Computed values

We ran RPBE ΔSCF on r2SCAN+rVV10 geometries on a surface Ta atom (bonded to 5 N, and to O of the adsorbate; 0.4 Å below the adsorbate-free surface's top heavy atom) beside intact adsorbed acetone on bare cubic TaN(100), distorted (coverage 0.65 per nm²) (remark: its lab check passed, but had no case like this; the thin slab distorts; the surface is metastable, as it has a lower form; the slab is probably too thin, so it may be 0.4 eV off) and found that its ΔEB(Ta 4f7/2) relative to the substrate line is 0.11 eV.
When a Ta atom (in C8H24N4Ta; bonded to 4 N, and to 2 O of the surface) of the adsorbed product of the step Ta(NMe2)5 → Ta(NMe2)4* + NMe2* on bare monoclinic HfO2(-111) (coverage 0.76 per nm²) is calculated with PBEsol ΔSCF on r2SCAN+rVV10 geometries (remark: not checked against measurements; the product may have lower forms; less sure, as electrons probably drifted into a level that the hole pulls down; less sure for a transition metal in a compound), the Ta 4f7/2 XPS shift relative to Ta bonded to 5 N in pentakis(dimethylamido)tantalum vapor is 1.39 eV.